{"compound": "P_Si + H near the Si3N4/Si(001) interface", "system": "depth in Si = 1.2 Å, relative to interface 1", "method": "TASK", "remark": "one site in one model; one charge is only metastable; the same calculation in HSE06 missed its lab check", "+2/0 CTL with respect to the VBM of Si [eV]": -0.17, "+1/0 CTL with respect to the VBM of Si [eV]": -0.44}